{"compound": "GeSi11", "space_group": "No. 146", "system": "N incorporated on the Ge sublattice (NGe), 1 out of 4", "method": "PET-OMat-S (machine-learned potential)", "substitution energy [eV]": 1.03}
{"compound": "In3AlP2As2", "space_group": "No. 38", "system": "N incorporated on the As sublattice (NAs), 1 out of 8", "method": "HSE06", "substitution energy [eV]": 1.30}
{"compound": "CaRh2GaSi", "space_group": "I4mm", "system": "In substituting for Ga, 1 in 5", "method": "PBEsol", "substitution energy [eV]": 0.94}
{"compound": "YRhPdIn", "space_group": "No. 216", "system": "Au incorporated on the Rh sublattice (AuRh), 1 out of 8", "method": "PBEsol", "substitution energy [eV]": -0.03}
{"compound": "Pt2Te3", "space_group": "No. 12", "system": "Mg incorporated on the Pt sublattice (MgPt) (next to 3 Pt and 3 Te), 1 out of 12", "method": "r2SCAN+rVV10", "substitution energy [eV]": 0.42}
{"compound": "Li2ZnSnSe4", "space_group": "Pc", "system": "S substituting for Se (site 2 of 4), 1 in 16", "method": "vdW-DF-cx", "remark": "doubtful: it includes the strain energy of another functional's geometry", "substitution energy [eV]": -0.38}
{"compound": "Rb2PdAgF6", "space_group": "I4/mmm", "system": "Ba substituting for Rb, 1 in 6", "method": "vdW-DF", "remark": "doubtful: it includes the strain energy of another functional's geometry", "substitution energy [eV]": -3.41}
{"compound": "Ba3Zn2P4", "space_group": "No. 12", "system": "Ga incorporated on the Zn sublattice (GaZn), 1 out of 8", "method": "PET-OMat-S (machine-learned potential)", "substitution energy [eV]": 0.29}
{"compound": "Ta2Ni3Zn", "space_group": "No. 194", "system": "Mo incorporated on the Ta sublattice (MoTa), 1 out of 12", "method": "PBEsol", "substitution energy [eV]": 0.39}
{"compound": "rutile IrO2", "system": "Li incorporated on the Ir sublattice (LiIr), 1 out of 8", "method": "r2SCAN+SOC", "remark": "doubtful: it includes the strain energy of another functional's geometry", "substitution energy [eV]": -1.04}
{"compound": "Hf2VN3", "space_group": "No. 164", "system": "Ti incorporated on the vanadium sublattice (Ti_V), 1 out of 4", "method": "PET-OMAD-S (machine-learned potential)", "substitution energy [eV]": -1.58}
{"compound": "SrMg2InGe", "space_group": "No. 107", "system": "Pb incorporated on the Mg sublattice (PbMg), 1 out of 10", "method": "PBEsol", "substitution energy [eV]": 0.82}